Task: estimate the r2SCAN+U result for KBa2NpO5 (Immm).
Answer: V/N 20 Å³ per atom

Q: What does r2SCAN shifted to the HSE06 gap give for Na3SiS3 (P21/c)?
A: The RI at 589 nm (vibration direction 48° from a) is 2.03, the n (λ = 589 nm, E at 20° to c) is 2.11 and the real part of the refractive index for E ∥ b at 589 nm is 2.12.

Task: estimate the DFT-r2SCAN result for Sc2HfCo5B2 (P4/mbm).
Answer: occupation n_2p per B atom 2.7 and DOS-weighted average of E − EF over occupied B 2p states -4.10 eV

Task: estimate the r2SCAN+rVV10 result for PtTe2 (R-3m).
Answer: hyperbolic bandwidth 0.00 eV and mean ε2 over 800–2500 nm (interband only, no Drude term) 15

Task: estimate the DFT-r2SCAN result for AlInMgSc (Pmmm).
Answer: elastic stiffness constant C44 61.7 GPa, elastic stiffness constant C55 62.5 GPa and elastic stiffness constant C66 58.8 GPa

Q: What does r2SCAN shifted to the HSE06 gap give for Mo2PmCsO8 (P-3m1) (remark: 4f levels left out)?
A: The direct absorption edge (α = 1 μm⁻¹) is 5.63 eV, the calculated energy difference ΔE (absorption onset minus band gap) is 0.07 eV, the direct absorption edge (α = 10 μm⁻¹) is 5.77 eV, the direct absorption coefficient at 589 nm is 0.00 per μm and the ideal solar conversion efficiency of a 0.5 micron thick PV cell without phonon-assisted absorption is 0.0 %.

Q: What does DFT-r2SCAN give for GaZn2La8 (C2/m)?
A: The V/N is 31 Å³ per atom.

Task: estimate the DFT-r2SCAN result for Al2WV5 (Pbam).
Answer: magnetization 0.077 T and degree of spin polarisation at the Fermi energy -2 %

Task: estimate the DFT-r2SCAN result for Au2RhCa3 (Pnma).
Answer: DOS at EF 0.50 per eV per atom

Task: estimate the DFT-r2SCAN result for Hf3Mn3Ge2Si (P-62m).
Answer: interband imaginary permittivity ε″ at 0.5 eV 41, interband imaginary permittivity ε″ at 0.75 eV 30, interband imaginary permittivity ε″ at 1 eV 37, interband imaginary permittivity ε″ at 1.25 eV 27, interband imaginary permittivity ε″ at 1.5 eV 22 and interband imaginary permittivity ε″ at 2 eV 20

Q: What does DFT-r2SCAN give for Rh2Ni2Ti3 (C2/m)?
A: The real part of the dielectric constant at a wavelength of 633 nm is 5.3 and the ε″(633 nm) is 32.

Task: estimate the DFT-r2SCAN result for Fe2Ni (P-3m1).
Answer: enthalpy of formation 0.0 eV atom⁻¹